First-principles data

When MgLiCuGeSTe3 (space group P1, #1) is calculated with PBEsol (remark: doubtful), the effective mass of electrons is 0.33 m₀.
We ran PBEsol on a sheet of HfSn2S6 and found that its effective mass of electrons is 0.56 m₀.
When Pd2TeSeO6 (space group Cm, #8) is calculated with HSE06, the effective mass of electrons is 0.81 m₀.
We ran LDA on InBiSb2S3Te3 (space group Pm, #6) (remark: doubtful: the gap is so narrow that the bands may be inverted) and found that its effective mass of electrons is 0.17 m₀.
We ran v2-sregTM on Th4N2Sb2SO (space group C222) and found that its effective mass of electrons is 0.30 m₀.
When α-quartz GeO2 (space group P3121) (-3% uniaxial strain along [0001]) is calculated with r2SCAN, the effective mass of electrons is 0.41 m₀.
We ran AM05 on SbNO (space group Cc, #9) (remark: doubtful: it relaxed to a cell whose proportions differ from the given one's by over 8%) and found that its effective mass of electrons is 0.56 m₀.
We ran r2SCAN on InS (space group Pnnm) (-1.5% uniaxial strain along [100]) and found that its effective mass of electrons is 0.35 m₀. When unstrained InS (orthorhombic, Pnnm) is measured, the electron mass is 0.4 m_e.
When SrAl2P2 (space group P6_3/mmc, #194) is calculated with MGGAC, the effective mass of electrons is 0.44 m₀.
When C22H14N2 (space group P2_1/c, #14) is calculated with TASK, the effective mass of electrons is 1.83 m₀.
When Cu5PO4Te (space group P4/nmm, #129) is calculated with HSEsol+SOC, the effective mass of electrons is 0.26 m₀.
When magnesium metasilicate post-perovskite (uniaxially strained by +2.4% along [100], zero transverse strain) is calculated with PBEsol, the effective mass of electrons is 0.37 m₀.
We ran r2SCAN on yttrium trihydride (YH3) (space group Pmmn, #59) and found that its effective mass of electrons is 0.46 m₀.
When lead metaantimonate (PbSb2O6) (space group P-31m, #162) (biaxial ε∥ = -3%, (0001) plane) is calculated with LDA, the effective mass of electrons is 0.36 m₀.
When C14H8Se2 (space group Pbca, #61) is calculated with N12 (remark: doubtful), the effective mass of electrons is 3.48 m₀.
When KB2BiO6 (space group R-3, #148) is calculated with LDA, the effective mass of electrons is 1.00 m₀.